[r²SCAN+rVV10] monoclinic B1 F8 Sb1 in P21/c, monoclinic: theoretical density = 3.68 g cm⁻³, ΔE vs. competing phases = 28 meV/atom, energy of cohesion = 4.26 eV per atom
[r2SCAN meta-GGA] tetragonal C4 Mo1 Ti4 in I4/m, tetragonal, Ca at infinite dilution: solution energy of Ca = 1.96 eV, ΔH_sol(Ca) at saturation = 1.96 eV, V(cell with one Ca solute) − V(pristine cell) = 9.3 Å³
[HSE06+D3] tetragonal Ag2 Hg1 Se4 Si1 in I-4, tetragonal: computed bandgap energy = 1.43 eV
[DFT (PBEsol)] orthorhombic Pd1 Si1 Zr1 in Pnma, orthorhombic: cell volume per atom = 16.1 Å3/atom
[r2SCAN meta-GGA] trigonal Ag4 In1 Li4 in P-3m1, trigonal, (20-23) facet: surface energy σ = 0.79 J m-2
[r²SCAN+rVV10] tetragonal O4 Si1 Zr1 in I41/amd, tetragonal: computed bandgap energy = 5.25 eV; vs experiment: band gap = 6.5 eV (body-centred tetragonal, approximate experimental value)
[r2SCAN meta-GGA] monoclinic Ag2 Ge1 Hg1 S2 Se2 in C2, monoclinic: rigidity modulus = 14 GPa, E = 39 GPa
[r²SCANh] zincblende Ge0.5Si0.5: ΔE_f = 0.01 eV per atom
[r2SCAN meta-GGA] orthorhombic Co1 Sn1 Y1 in Pnma, orthorhombic, V_Y[0]: change in total cell magnetization due to one vacancy = 0.38 Bohr magnetons
[r2SCAN meta-GGA] hcp Y, (10-11) facet: surface energy σ = 1.05 J m-2
[a learned potential, on slabs that it relaxed and DFT didn't] monoclinic Ag3 F6 Zn1 in P21/c, monoclinic: weighted surface energy ⟨γ⟩ from the Wulff construction (slabs optimised with an ML potential, not with DFT) = 0.48 J m-2, area fraction of the dominant facet family in the Wulff shape (MLIP-relaxed slabs, no DFT relaxation) = 39 %, Wulff shape flatness (MLIP-relaxed slabs, no DFT relaxation) = 1.24, equilibrium morphology elongation (slabs optimised with an ML potential, not with DFT) = 1.084, Wulff shape sphericity (MLIP-relaxed slabs, no DFT relaxation) = 0.93
[r2SCAN meta-GGA] cubic Mg1 Sc2 Th1 in Fm-3m, cubic: cell volume per atom = 26.2 Å3/atom
[r2SCAN meta-GGA] tetragonal Ca4 Ga2 N1 in I41/amd, tetragonal, (101) facet: work function Φ = 2.46 eV
[r²SCAN+rVV10] AgHg2 in I4/mcm: Wulff shape elongation = 1.09, Wulff shape flatness = 1, area-weighted mean surface energy from the Wulff construction = 0.678 J m-2, E_f of a 5 nm nanoparticle = 0.143 eV per atom, sphericity of the Wulff shape = 0.97
[r2SCAN meta-GGA] monoclinic O6 Ti1 Zr2 in P21/c, monoclinic: magnetic moment = 0.00 μB per atom
[r2SCAN meta-GGA] tetragonal Ir2 Mg1 Zr2 in I4/mmm, tetragonal (remark: with most of the surface rearranged): area-weighted mean surface energy from the Wulff construction = 1.64 J m-2, area fraction of the dominant facet family in the Wulff shape = 29 %, Wulff shape flatness = 1.01, Wulff shape elongation = 1, sphericity of the Wulff shape = 0.97, E_f of a 5 nm nanoparticle = -0.424 eV per atom
[r2SCAN meta-GGA] monoclinic Hf1 O32 Ti7 Zn16 in C2/m, monoclinic, (22-1) facet: surface energy σ = 1.04 J m-2
[r²SCAN, against HSE06's band edges] orthorhombic Ba1 O9 Ti4 in Pmmn, orthorhombic, C_i: donor ionisation energy (E_C − E_D) = 0.81 eV, deepest defect level measured from the nearest band edge = 0.99 eV
[r²SCAN with the RPA's correction] stumpflite (PtSb): RPA-corrected average energy of a set of vacancies = 0.93 eV
[r²SCAN+rVV10] monoclinic N2 O1 Zr2 in C2/m, monoclinic: theoretical density = 6.21 g cm⁻³, ΔE vs. competing phases = 48 meV/atom, energy of cohesion = 7.28 eV per atom
[HSE06 hybrid DFT] monoclinic Cl7 Rh1 Se2 in P21/c, monoclinic: computed lowest direct bandgap = 3.26 eV
[r²SCAN+rVV10] La3Nd2Sn4 in P21/c, (011) surface: surface energy σ = 1.07 J m-2
[r²SCAN, at 300 K with vibrations] tetragonal Ge2 Ni4 Y1 in P42/mnm, tetragonal: phonon-corrected volume V at 300 K from the r2SCAN meta-GGA = 14.09 Å3/atom
[r2SCAN meta-GGA] monoclinic C4 Hf1 Nb5 in C2/m, monoclinic: bulk modulus K = 234 GPa